First-principles data

formula, symmetry, system, method, remark, result
Cu2TiHfGe2, #107, (110) plane strained biaxially by +3.6%, DFT (PBEsol), doubtful, strain energy Es 38.81 meV atom⁻¹
α-KHF2, I4/mcm, -0.75% uniaxial strain along [110], MACE-MPA-0+D3(BJ) (machine-learned potential), -, strain energy Es 0.148 meV atom⁻¹; uniaxial stress (tension positive) -0.456 GPa
NiPtCoFe, #47, uniaxially strained by -0.75% along [010], EAM (force field), -, strain energy Es 0.122 meV atom⁻¹; uniaxial stress (tension positive) -0.450 GPa
double perovskite AgCs2AsCl6, -, uniaxially strained by +1.2% along [001], DFT (PBE), -, strain energy Es 0.219 meV atom⁻¹; uniaxial stress (tension positive) 0.227 GPa
Ag2ZnSnS4, I-42m, +5.4% shear strain between [110] and [001], SevenNet-l3i5+D3(BJ) (machine-learned potential), -, strain energy Es 4.055 meV atom⁻¹; shearing stress (τ) 1.058 GPa
K4ZnP2, C2221, "+4.5% biaxial strain in the (001) plane, other dimensions held", DFT (r2SCAN), -, "strain energy Es 16.45 meV atom⁻¹; average in-plane normal stress (+ tensile, − compressive) 1.759 GPa"
NiCoSi4, #123, (001) plane strained biaxially by -1.5%, SevenNet-0 (machine-learned potential), -, "strain energy Es 0.914 meV atom⁻¹; average in-plane normal stress (+ tensile, − compressive) -0.698 GPa"
ZrSi2O6, #21, (001) plane strained biaxially by +3%, DFT (PBE), -, "strain energy Es 9.165 meV atom⁻¹; average in-plane normal stress (+ tensile, − compressive) 2.944 GPa"
ordered Cs0.5Na0.5Cl, #166, "under biaxial strain of +3% in the (0001) plane, other dimensions fixed", DFT (LDA), -, "strain energy Es 7.019 meV atom⁻¹; average in-plane normal stress (+ tensile, − compressive) 1.223 GPa"
Sn2Cu2Th, #129, "under biaxial strain of +2% in the (001) plane, other dimensions fixed", DFT (PBEsol), -, "strain energy Es 10.79 meV atom⁻¹; average in-plane normal stress (+ tensile, − compressive) 3.980 GPa"
ordered Ge0.1Si0.9, #44, +4.5% [100]/[001] shear strain, PET-OMAD-S (machine-learned potential), -, strain energy Es 8.056 meV atom⁻¹; shearing stress (τ) 2.761 GPa
K2Te3, #62, (001) plane strained biaxially by +0.75%, DFT (PBE), -, "strain energy Es 0.357 meV atom⁻¹; average in-plane normal stress (+ tensile, − compressive) 0.180 GPa"